DFT results

a-Al2O3 with an OH site density of 7.2 sites/nm², Mo(CO)6 adsorbed on a full inhibitor layer of acetic acid (bound by AcOH + OH* → C2H3O2* + H2O; 5.4 per nm²), in-plane cell area 1.11 nm² by optB88-vdW//r²SCAN+rVV10 (remark: not checked against measurements; one patch of a glass that a learned potential made; the reference layer relaxed to a lower form; the slab has a lower form) -> energy of molecular adsorption, with negative values meaning bound -0.69 eV
subsurface interstitial O under the Si-terminated tetragonal MoSi2(112) surface, 1.2 O atoms/nm², most stable site up to 2.15 Å deep by BEEF-vdW on rescaled rev-vdW-DF2 geometries (remark: the same calculation in rev-vdW-DF2 missed its lab check on pure metals) -> absorption energy (μ_O = E(H2O) − E(H2), gas-phase references, exothermic negative) 1.83 eV, energy difference ΔE with respect to O at the surface adsorption site 2.67 eV
reaction Ir(MeCp)* → Ir* + (MeCp)* on Ir(111) by harmonic transition-state theory on RPBE//rev-vdW-DF2 (remark: DFT didn't follow the whole path) -> log10 of the forward rate coefficient in s⁻¹ at 200 °C -10.2, log10 of the forward rate coefficient in s⁻¹ at 300 °C -6.6, log10 of the forward rate coefficient in s⁻¹ at 400 °C -4.0, base-10 logarithm of the per-site reverse rate constant in s⁻¹ at 300 °C and unit coverages 7.7
W (space group #229), substitutional Pb by PBEsol + defect scattering theory (remark: spin-orbit coupling would change it) -> dρ_0/dc (c → 0) 8.86 μΩ cm per at.%
ordinary-density a-SiO2 constructed with a bond-switching algorithm, reaction Si-O + HF → Si-F + H-O of one molecule with one Si-O bond, for cleavage of one 1.64 Å bond selected for a low transition-state energy, where the attacked Si has 4 O neighbors and the departing O has 2 Si neighbors, with an Si–O–Si angle of 129° by r²SCAN on r²SCAN+rVV10 geometries (remark: the same calculation in r2SCAN+rVV10 missed its lab check on reaction energies; the glass is a bond-switching model) -> energy of reaction from the separated gas molecule and glass, negative when energetically favored -0.21 eV
monoclinic ZrO2, Zr-site vacancy, charge -1, spin 1/2, about C1 symmetry, nucleus: Zr with 7 O at 2.06 to 2.28 Å, 5.8 Å from the atom with the most spin by PBEsol on HSE06 geometries (remark: the state is in doubt) -> quadrupole interaction constant eQV_zz/h for zirconium-91 -25.8 MHz, spin-up minus spin-down electron count in the atom's Voronoi cell 0.001 electrons
ordered Ge0.25Si0.75 (space group #115), interstitial Mn, atomically ordered alloy by r²SCAN with HSE06 band edges (remark: a lower state may be missing; less sure for a partly filled d or f shell; this method missed its lab check) -> ε(0/+1) − Ev 0.74 eV, Ec − ε(0/+1) 0.19 eV
2H-AlN, C on the N site, charge +2, spin 1/2, about Cs symmetry, nucleus: Al with 3 N at 1.81 Å and 1 C at 2.00 Å, 2.0 Å from the atom with the most spin by DD-PBE0 on HSE06 geometries (remark: this charge is never the stable one; the ground state is unsure) -> aluminum-27 nuclear quadrupole coupling eQV_zz/h 18.6 MHz, spin-up minus spin-down electron count in the atom's Voronoi cell -0.002 electrons
monolayer α-In2Se3, at -2% biaxial strain, in a form with sixfold metals and the middle anion centred (AbCaB), on the polar form's lattice by r²SCAN+rVV10 (remark: not checked against measurements) -> energy difference ΔE with respect to the polar phase 11.00 meV per 5-atom cell
Hf-alloyed SrTiO3 perovskite with 1 Hf on the Ti sublattice per 4 formula units, (001) film, -2% biaxial strain, space group P4, pseudocubic axes with a ≤ b, single domain, T = 0 K, constant strain by r²SCAN+rVV10 with PBEsol's Born charges and ε∞ (remark: this method missed its lab check; for one orientation of the dopants; the cell is polar, so this may be a frozen ferroelectric's response; omits the quantum motion that keeps real SrTiO3 non-polar) -> avg. static dielectric constant κ 75.8, out-of-plane static κ 40.0, total (electronic + ionic) dielectric constant along a 93.7, total (electronic + ionic) dielectric constant along b 93.7, static k value in the c direction 40.0
nitrogen-doped TiO2 anatase with interstitial hydrogen (1 N in place of O and 1 H_int in 16 formula units), lowest arrangement found, stress-free, space group Pm, the ideal anatase cell's axes a ≤ b, single domain at 0 K and fixed strain by PBEsol (remark: the same calculation in r2SCAN+rVV10 missed its lab check) -> relative permittivity εr in the b direction from the D–E chord between ±1 MV/cm 63.1, P(1 MV/cm) − P(0) along b 5.49 μC/cm², charged energy density for a b-axis field of 1 MV/cm 2.73 J/cm³
gas-phase dissociative electron attachment e⁻ + CF2=CFCH=CH2 → C2F3 + C2H3⁻, parent molecule: 1,1,2-trifluoro-1,3-butadiene by ωB97M-V//ωB97X-D3(BJ) (remark: not checked against measurements) -> Eth (thermochemical, 0 K) 4.67 eV
amorphous InGaZnO4, O atom (bonded to 3 In; 3.30 Å from the defect) at interstitial H (charge -1; as a hydroxyl; nearest metals Zn at 2.4 Å, Zn at 2.5 Å, Zn at 2.6 Å, In at 2.6 Å and Ga at 2.8 Å) by r²SCAN (remark: not checked against measurements; a learned potential made the glass; it may ionize in a larger cell; metals trap two of the electrons, and in HSE06 such forms are almost never as stable as charge +1; without the cell's charged background, about 0.2 eV higher per unit of positive charge; with the core hole its sign may differ) -> initial-state ΔBE(O 1s) vs. the O mean in the defect-free film -0.91 eV, initial-state contribution to the O 1s binding energy shift, referenced to the same atom with no defect present -0.03 eV
HfSi (space group #62), native Hf interstitial, Hf-Hf dumbbell interstitial at an Hf site, most stable configuration found by PBEsol + dilute-defect thermodynamics (remark: not checked against measurements) -> apparent defect formation energy at 300 °C, stoichiometric composition 9.08 eV, apparent defect formation energy at 300 °C, 0.2 at.% excess Hf 6.73 eV, apparent defect formation energy at 300 °C, 0.2 at.% excess Si 10.58 eV
reaction In(NH2)3(g) + e⁻ → In(NH2)2(g) + NH2⁻(g) by r²SCAN-D4//ωB97X-D3(BJ) (remark: not checked against measurements) -> Eth (thermochemical, 0 K) 2.22 eV
one Ru atom on free-standing pristine monolayer 1H-MoSe2 by HSE06+rVV10 on r²SCAN+rVV10 geometries (remark: the same calculation in r2SCAN+rVV10 missed its lab check) -> ΔETS for atom permeation, referenced to the gas-phase atom -1.09 eV